r2SCAN predicts that monoclinic Na2ZrSe2S (C2/m) has a formation energy per atom of -1.60 eV atom⁻¹. r2SCAN+rVV10 gives K3AuS13 (P2/c) a formation energy per atom of -0.48 eV atom⁻¹. r2SCAN predicts that orthorhombic SrCoAl4 (Pmma) has a formation energy per atom of -0.36 eV atom⁻¹. r2SCAN predicts that tetragonal Li2LaTa2O7 (I4/mmm) has a formation energy per atom of -3.04 eV atom⁻¹. r2SCAN predicts that SrPdCu4 (P-6m2) has a formation energy per atom of -0.19 eV atom⁻¹. r2SCAN gives monoclinic Ir3Sn2Ge2 (C2/m) a formation energy per atom of -0.22 eV atom⁻¹. r2SCAN gives tetragonal Ba2Mg3InGe4 (P-4m2) a formation energy per atom of -0.51 eV atom⁻¹. r2SCAN predicts that monoclinic Y6SiSe5 (C2/m) has a formation energy per atom of -1.91 eV atom⁻¹. r2SCAN gives hexagonal Nd4FeOS6 (P63mc) a formation energy per atom of -2.25 eV atom⁻¹. r2SCAN gives monoclinic Cu4PtO5 (P2/m) a formation energy per atom of -0.71 eV atom⁻¹. r2SCAN predicts that rhombohedral ThPuO4 (R-3m) has a formation energy per atom of -3.87 eV atom⁻¹. r2SCAN+U gives Li4MnFe3O8 (C2/m) a formation energy per atom of -1.97 eV atom⁻¹. r2SCAN predicts that monoclinic V3NiAl (P21/m) has a formation energy per atom of -0.26 eV atom⁻¹. r2SCAN+rVV10 gives orthorhombic LiSn2Br6 (Pnnm) a formation energy per atom of -0.95 eV atom⁻¹. r2SCAN gives monoclinic Ti2TaW2Mo4 (C2/m) a formation energy per atom of -0.12 eV atom⁻¹. r2SCAN predicts that tetragonal MgHfZrPd (P4mm) has a formation energy per atom of -0.41 eV atom⁻¹. r2SCAN+rVV10 predicts that orthorhombic CsSm2CuSe4 (Cmcm) has a formation energy per atom of -1.77 eV atom⁻¹. r2SCAN+rVV10 predicts that monoclinic Tl2BiPuS4 (P2/m) has a formation energy per atom of -1.01 eV atom⁻¹. r2SCAN gives monoclinic La2Y3Ge4 (P21/c) a formation energy per atom of -1.01 eV atom⁻¹. r2SCAN predicts that orthorhombic Sc4AsSe2 (Cmcm) has a formation energy per atom of -1.45 eV atom⁻¹. r2SCAN predicts that hexagonal CaYbNi4Ge2 (P-6m2) has a formation energy per atom of -0.48 eV atom⁻¹. r2SCAN+rVV10 gives orthorhombic Sr5Sb2O2 (Ima2) a formation energy per atom of -2.04 eV atom⁻¹. r2SCAN gives tetragonal Na2RhF6 (P42/mnm) a formation energy per atom of -2.38 eV atom⁻¹. r2SCAN predicts that hexagonal Y3Mg3PtCu2 (P-62m) has a formation energy per atom of -0.45 eV atom⁻¹.